First-principles data

At the r2SCAN level, a (101)-oriented Zr4AuGa surface (space group No. 124) (film 4.2 angstroms in thickness) shows a vacuum work function of 3.70 eV.

According to PBEsol, a (101)-oriented Hf5VRu4 surface (space group No. 123) (film 12.6 angstroms in thickness) (remark: not the ground state; doubtful) has a vacuum work function of 3.84 eV.

At the GAM level, a (010)-cut slab of Y2CuTe (ca. 11 Å thick, in the ordered crystal's own setting) shows a vacuum work function of 4.10 eV.

According to PBEsol, a (110)-oriented CuIn3 surface (space group No. 11) (film 7.1 angstroms in thickness) has a vacuum work function of 3.99 eV.

At the PBEsol level, a (010)-oriented AgCu5 surface (space group No. 65) (film 10.9 angstroms in thickness) shows a vacuum work function of 4.68 eV.

At the HSE06 level, a (110)-oriented Sc5Co4Pd surface (space group No. 123) (film 6.5 angstroms in thickness) shows a vacuum work function of 3.82 eV.

According to optB88-vdW, the (100) surface of BaRuZnP (space group P4/nmm) (4.0 Å film) has a vacuum work function of 3.55 eV.

According to HSE06, a (110)-oriented Co3Pt5 surface (space group No. 123) (film 9.5 angstroms in thickness) has a vacuum work function of 4.99 eV.

According to r2SCAN, a (10-10)-oriented AgCuNiSn surface (space group No. 166) (film 6.3 angstroms in thickness) has a vacuum work function of 4.54 eV.

According to OFR2, the (100) surface of TiMoCu (space group P4/nmm) (7.8 Å film) has a vacuum work function of 3.64 eV.

According to HSE06, a (101)-oriented Ti4VGe3 surface (space group No. 140) (film 6.6 angstroms in thickness) has a vacuum work function of 3.79 eV.

According to PBEsol, a (110)-oriented CaZrIr2 surface (space group No. 123) (film 4.5 angstroms in thickness) has a vacuum work function of 3.53 eV.